La3NiIr2Sn3 (P-62m) by DFT (r2SCAN) -> DOS(EF) (with SOC) 0.44 per eV per atom
WCrMnGa (F-43m) by DFT (r2SCAN) -> DOS(EF) (with SOC) 0.76 per eV per atom
CaPtCd2 (Pnma) by DFT (r2SCAN) -> DOS(EF) (with SOC) 0.45 per eV per atom
Ce3Ta2N6 (I4/mmm) by DFT (r2SCAN) -> DOS(EF) (with SOC) 0.51 per eV per atom
Nb4AuIn (Cmmm) by DFT (r2SCAN) -> DOS(EF) (with SOC) 0.57 per eV per atom
BiFe6O2(PO4)6 (Pm) by r2SCAN+U -> DOS(EF) (with SOC) 0.17 per eV per atom
Ca2AuZn6 (P-3m1) by DFT (r2SCAN) -> DOS(EF) (with SOC) 0.48 per eV per atom
La12Rh2Ir5 (C2/m) by DFT (r2SCAN) -> DOS(EF) (with SOC) 0.79 per eV per atom, atomization energy per atom with SOC 5.29 eV atom⁻¹
Sc3AuN (C2/c) by DFT (r2SCAN) -> DOS(EF) (with SOC) 0.73 per eV per atom
LaMg2Bi2 (Cmcm) by r2SCAN+rVV10 -> DOS(EF) (with SOC) 0.29 per eV per atom
Nd2Ir7 (R-3m) by DFT (r2SCAN) -> DOS(EF) (with SOC) 0.93 per eV per atom
HfTaB4 (P6/mmm) by DFT (r2SCAN) -> DOS(EF) (with SOC) 0.21 per eV per atom, atomization energy per atom with SOC 7.27 eV atom⁻¹
Zr3Ir2PdZnGa2 (Amm2) by DFT (r2SCAN) -> DOS(EF) (with SOC) 0.47 per eV per atom
ZrIrAl5 (P4/mmm) by DFT (r2SCAN) -> DOS(EF) (with SOC) 0.33 per eV per atom, atomization energy per atom with SOC 4.96 eV atom⁻¹
RbMn3Sb5 (P6/mmm) by r2SCAN+rVV10 -> DOS(EF) (with SOC) 0.39 per eV per atom
Fe2As3Te (Pm) by DFT (r2SCAN) -> DOS(EF) (with SOC) 0.23 per eV per atom
Ca2Au5Sn (I4mm) by DFT (r2SCAN) -> DOS(EF) (with SOC) 0.39 per eV per atom
Mn2Sb3Te (Pm) by DFT (r2SCAN) -> DOS(EF) (with SOC) 0.39 per eV per atom
Mg2IrSi2 (P4/mbm) by DFT (r2SCAN) -> DOS(EF) (with SOC) 0.14 per eV per atom, atomization energy per atom with SOC 4.32 eV atom⁻¹
Ta3W4 (I4/mmm) by DFT (r2SCAN) -> DOS(EF) (with SOC) 0.57 per eV per atom, atomization energy per atom with SOC 7.66 eV atom⁻¹
Zr4SnSiC2 (P-6m2) by DFT (r2SCAN) -> DOS(EF) (with SOC) 0.31 per eV per atom
Rh2CrSn (I4/mmm) by DFT (r2SCAN) -> DOS(EF) (with SOC) 0.53 per eV per atom
ScHf3Ga12 (P4mm) by DFT (r2SCAN) -> DOS(EF) (with SOC) 0.21 per eV per atom
LaMgCuAu (F-43m) by DFT (r2SCAN) -> DOS(EF) (with SOC) 0.85 per eV per atom